Formula; Symmetry; Case; Theory; Remark; Result
trigonal Sn2S3Se; P3m1; I(S) (site 2 of 6), 16.7% I-doped; DFT (PBE); -; calculated energy gap between occupied and unoccupied states 0.000 eV
monoclinic GeSi4; C2/m; Ge(Si)^0 (site 1 of 4), supercell of 30 atoms; DFT (PBE); -; "average displacement of first-nearest-neighbor atoms away from the defect site 0.044 Å; maximum host-atom displacement Δr_max 0.045 Å"
PdNi5; C2/m; (100) surface, 7.5 Å film; DFT (PBEsol); -; surface energy 2.4 J m⁻²
aluminum phosphide (AlP); -; (110) slab, roughly 10 Å in thickness, outermost P sites occupied by As; DFT (PBE); -; ionisation energy 5.5 eV
TiSi2O6; C222; Sb substituting for Ti, 1 in 4; DFT (PBE); -; "total magnetization of the cell 1 μB; largest atomic spin magnetic moment 0.224 μB"
Mo2SSe3; P-1; neutral Se vacancy (site 3 of 3), 24-atom cell, from the pure elements; optB88-vdW; doubtful: it includes the strain energy of another functional's geometry; energy of formation 2.9 eV
orthorhombic tin germanide (SnGe3); Fmm2; Va(Sn)^0, 32-atom cell, Sn-rich growth conditions; MACE-MPA-0 (machine-learned potential); -; energy of formation 1.5 eV
B2 FeRh; Pm-3m; (110) surface, 4.3 Å film; DFT (PBE); -; net magnetic moment μ 2.2 μB/atom